| crystal | space group | case | method | remark | result |
|---|---|---|---|---|---|
| Fe2Sr2OS2Br2 | I4/mmm | - | HSE06 | - | atomic volume 21.0 A^3/atom |
| AlGaCu2 | C2/m | - | r2SCAN | - | density of states within about 0.2 eV of the Fermi energy 0.289 states/eV per atom; avg. Fermi velocity v_F 9.056 10⁵ m/s |
| Li2In2S3Se | C2 | - | r²SCAN+D3(BJ)-ATM | - | average ε_∞ 4.806; polarization-averaged long-wavelength refractive index 2.192 |
| AgYCaSSe2 | Cmcm | - | DD-RSH-CAM | - | calculated minimum direct band gap 3.011 eV |
| Ga3AlAs2Sb2 | R3m | -1% uniaxial strain along [1-100] | r2SCAN | - | atomic volume 25.8 A^3/atom |
| Cu3AsSe3S | R3m | at a pressure of 4 GPa | PET-MAD-S 1.6 (machine-learned potential) | - | atomic volume 19.6 A^3/atom |
| Ga2Zn2Ca2Sr | R-3m | - | PET-OMat-S (machine-learned potential) | - | incompressibility 31 GPa |
| BiNaF4 | I41/amd | - | PBEsol | - | E_form -2.57 eV atom⁻¹ |
| WTiS2Te2 | P-6m2 | under uniaxial strain of +1% in the [11-20] direction | r²SCAN+rVV10 | - | atomic volume 22.4 A^3/atom |
| Zn2Hg2Se3Te | P-4m2 | - | MS1 | - | atomic volume 27.1 A^3/atom |
| BaSiSe3 | C2/m | - | PBEsol | without LO-TO splitting | highest optical phonon frequency at Γ 460 cm⁻¹ |
| GaIr2V | Fm-3m | - | rSCAN | - | E_form -0.47 eV atom⁻¹ |